DFT results

compound	case	method	remark	site-averaged initial-state O 1s CLBE shift relative to the same sites without the defect [eV]
amorphous InGaZnO4 of low density (4.75 g/cm³)	11 non-hydroxyl O atoms (those within 4 Å of the defect) at interstitial H (charge -1; as a hydroxyl; nearest metals Ga at 2.4 Å, Ga at 2.5 Å, Zn at 2.5 Å, Zn at 3.2 Å and In at 3.4 Å)	DFT (r2SCAN)	not checked against measurements; a learned potential made the glass; metals trap two of the electrons, and in HSE06 such forms are almost never as stable as charge +1; includes a lasting rearrangement of the glass; without the cell's charged background, about 0.2 eV higher per unit of positive charge	0.23